DFT results

- amorphous indium gallium zinc oxide with an atomic ratio of In:Ga:Zn = 1:3:6, H atom (neighbours Zn at 1.63 Å (which has 3 O), Zn at 1.70 Å (3 O); nearest O at 2.79 and 2.89 Å) at an O vacancy holding one H (charge 0; as H on metal; the missing O was bonded to 4 Zn; nearest metals Zn at 1.8 Å, Zn at 2.2 Å, Zn at 2.8 Å, Zn at 2.9 Å and In at 3.4 Å): HSE06 on r2SCAN geometries (remark: not checked against measurements; a learned potential made the glass; it may ionize in a larger cell; this form is never the stable one in HSE06) isotropic hyperfine constant A_iso of ¹H 11.9 MHz, principal ¹H hyperfine coupling constant of least magnitude 9.8 MHz, ¹H hyperfine interaction along the principal axis of second-strongest coupling 10.0 MHz, ¹H hyperfine coupling tensor principal component (largest in magnitude) 15.7 MHz
- gas-phase oxygen transfer Pt(acac)2 + N2O → PtO(acac)2 + N2, acac: acetylacetonate: PBE0-D3(BJ)//ωB97X-D3(BJ) (remark: the same calculation in ωB97M-V missed its lab check on activation energies; a far lower saddle may exist) enthalpy of the singlet transition state relative to the separated reactants at 298 K 205.2 kJ/mol
- MgF2(110) slab, reaction Mg* + 2 F* + C2H6(g) → Mg vacancy + MgF(C2H5)(g) + HF(g) at a top Mg atom (originally bonded to 5 F), in-plane supercell area: 1.58 nm2: HSE06-D3(BJ)//r2SCAN+rVV10 (remark: r2SCAN+rVV10 missed its lab check on which materials etch) net reaction energy per atom removed 8.02 eV
- interfacial Ru in the Cu(111)/TaN(111) coincidence cell (rocksalt TaN terminated by Ta), solute coverage 1 atom per 0.72 nm², 13:9 coincidence cell, 13.9° rotation, TaN strained -2.3% and -2.3%: RPBE (remark: the same calculation in r2SCAN missed its lab check; an idealized interface, with no sites tried inside the TaN; the partner has distorted; the conductor would break within itself first) Rice-Wang change in work of separation per solute atom, solute on the TaN fracture surface (negative if embrittling) -0.62 eV
- amorphous indium gallium zinc oxide with an atomic ratio of In:Ga:Zn = 3:2:1, In atom (with a share of the trapped electrons; neighbours O at 2.08, 2.13 and 2.18 Å; nearest metal In at 2.92 Å; 1.67 Å from the defect) at an O vacancy (charge 0; the missing O was bonded to 4 In; nearest metals In at 1.7 Å, In at 2.1 Å, In at 2.1 Å, In at 2.3 Å and Ga at 3.3 Å): r2SCAN ΔSCF (remark: not checked against measurements; a learned potential made the glass) In 3d core-level binding energy shift relative to the In average in the defect-free film -0.34 eV
- reaction H2* + Cl* → HCl* + H* on Al/Cu-terminated η2-CuAl(001) (axes b < c < a): r2SCAN+rVV10//rev-vdW-DF2 (remark: the same calculation in rev-vdW-DF2 missed its lab check) Ea relative to separately adsorbed reactants 1.82 eV
- cubic zirconium nitride in Fm-3m, Rh_Zr center: DFT (r2SCAN) Bader charge on Rh -0.07 e, atomic magnetic moment of rhodium 0 μ_B, relaxation volume 2.8 Å^3, closest Rh-N contact 2.06 Å, closest Rh-Zr contact 2.56 Å
- SiH2Cl2 adsorbed on a MnP-type RhSi(011) slab (axes b < a < c), Si-terminated and precovered with 8.8 Cl per nm², periodic surface cell of 1.58 square nanometres: r2SCAN+rVV10//rev-vdW-DF2 (remark: the same calculation in rev-vdW-DF2 missed its lab check on clean surfaces; an adsorbed state may be short-lived) coverage-induced change in adsorption energy from the clean surface (positive if weaker) 0.17 eV
- tetragonal P4mm PbZr0.5Ti0.5O3(001) ferroelectric capacitor with Ni(001) electrodes under short-circuit boundary conditions, film thickness 17 cation planes ending in (Zr,Ti)O2, alloy treated as ordered, fcc Ni matched to the film, single-domain model with abrupt interfaces: PBEsol on r2SCAN+rVV10 geometries (remark: the same calculation in r2SCAN+rVV10 missed its lab check; carriers spilled into the film in r2SCAN+rVV10, so barriers and fields reflect a pinned band edge, not the interface; includes any change in the interface's bonding) change in electron Schottky barrier height on polarization reversal (P away from minus toward the electrode) 1.43 eV
- the reaction Ta(CH3)3Cl2* → Ta(CH3)3Cl* + Cl* on Al-terminated Al3Ta(110) precovered with 17.9 Ta per nm², 1.4 nm² cell: rev-vdW-DF2 r(Ta···Cl) of the scissile bond in the transition structure 3.19 Å, magnitude of the imaginary vibrational wavenumber at the saddle point, slab kept rigid 18 1/cm, Bader charge on the adsorbate in the transition state (net) -1.65 e, ZPE correction to Ea,fwd 0.03 eV
- initially clean TiO2-ended tetragonal SrTiO3(001) slab in which 9.9 O nm⁻² have each been replaced by 2 F, reaction O(surface) + F2(g) → 2 F(surface) + 1/2 O2(g), in-plane supercell area: 1.21 nm2: HSE06//r2SCAN+rVV10 (remark: not checked against measurements; a rebuilt layer, which a real surface needn't reach; the slab may be too thin) coverage-averaged reaction energy, 0 → this coverage -5.27 eV
- cyclo-C(CHC)CHCHCHCH adsorption structure on RuAl(110) with Al/Ru surface termination: optB88-vdW//rev-vdW-DF2 (remark: the same calculation in rev-vdW-DF2 missed its lab check) formation energy referenced to gas-phase CH4 and H2 6.82 eV